FeB-type HfSi (Pnma, no. 62), niobium dopant on a hafnium site, 1 in 16 by r²SCAN+D3(BJ)-ATM (remark: doubtful: it includes the strain energy of another functional's geometry) → substitution energy 0.52 eV
InAl3O6 (R3, no. 146), nitrogen dopant on an oxygen site (4-fold site), 16.7% N by DFT (PBEsol) → net spin moment of the cell 1 μB, largest spin moment on one atom 0.551 μB
(100) SnSiO4 surface (P-42_1m, no. 113), 6.7 Å film by PBEsol+D3(BJ) → ionization potential 7.72 eV
Sn2Ge5Si (R3m), neutral Ge-on-Sn antisite (next to 1 Ge and 3 Sn), 32-atom cell, from the pure elements by DFT-LDA (remark: doubtful: it includes the strain energy of another functional's geometry) → formation energy -0.16 eV
Sc3Al2N5 (I4/mmm, no. 139) by DFT (PBEsol) → formation energy -1.67 eV per atom
InGaTe2 (R-3m), (11-20) surface, 8.3 Å film by DFT (PBE) → density of states within about 0.2 eV of the Fermi level 0.353 states/eV per atom
In2SeS (Pm, no. 6), sheet, 1 layer by hybrid DFT (HSE06) → electron affinity 4.05 eV
pyrite IrS2, niobium dopant on an iridium site, 1 in 8 by DFT (r2SCAN) (remark: doubtful: it includes the strain energy of another functional's geometry) → substitution energy -1.89 eV
(010) In3P2As surface (Imm2, no. 44), 6.4 Å film by DFT (PBE) → ionization potential 5.02 eV
TiSi (Cmmm), neutral Si-on-Ti antisite, 32-atom cell, Si-rich by MACE-MPA-0 (machine-learned potential) → formation energy 0.27 eV
Na2Ga2Se3 (C2/m, no. 12), bromine dopant on a selenium site (site 1 of 2), 1 in 12 by DFT (PBE) → substitution energy 0.76 eV
LuF3 (P-3c1, no. 165), neutral fluorine vacancy (next to 6 F and 3 Lu), 24-atom cell by DFT (PBE) → mean outward shift of the defect site's first shell of neighbours -0.368 Å, largest shift of a host atom 0.520 Å
Cr2Br3Cl3, sheet by PBE+rVV10L+U → largest spin moment on one atom 3.028 μB
KLaHf2O6 (I-42m, no. 121) by DFT (PBEsol) → lattice constant a 5.688 Å, lattice constant c 8.323 Å, density 7.783 g/cm³, mean distance to the nearest neighbour 2.179 Å, shortest distance between two atoms 2.076 Å
θ-Al2O3, neutral oxygen vacancy (site 1 of 3), 30-atom cell, Al-rich by DFT-LDA → formation energy 1.41 eV
GaScN2 (R3m), (11-20) surface, 9.9 Å film by DFT (PBEsol) → ionization potential 4.26 eV
η2-AlCu (C2/m), Fe substituting for Al (next to 5 Al and 6 Cu), 1 in 15 by DFT (r2SCAN) (remark: doubtful: it includes the strain energy of another functional's geometry) → substitution energy 1.17 eV
SnGeTe3Se, sheet by DFT (r2SCAN) → formation energy -0.02 eV per atom
3R-MoS2 (R3m), sheet, 1 layer by PET-OMat-S+D3(BJ) (machine-learned potential) → formation energy -0.93 eV per atom
MgZnO2 (P4/mmm), (110) surface, 10.7 Å film by PBE0@PBE (remark: doubtful: the step to a band edge, which was taken from another method's bands, may not hold here) → computed band gap 3.65 eV [experiment: Mg0.5Zn0.5O (alloy): band gap = 4.5 eV (film)]
Pb3Sn2S5 (C2/m, no. 12) by DFT (PBE) → lattice constant a 13.97 Å, lattice constant b 4.206 Å, lattice constant c 10.32 Å
(100) KAgTe surface (P4/nmm, no. 129), 7.1 Å film by PBE+D3(BJ) → ionization potential 3.38 eV
NaMnP (P4/nmm), (100) surface, 11.1 Å film by DFT (PBE) → net magnetic moment 0.58 μB per atom
C49 ZrSi2 by WC → density of states within about 0.4 eV of the Fermi level 0.250 states/eV per atom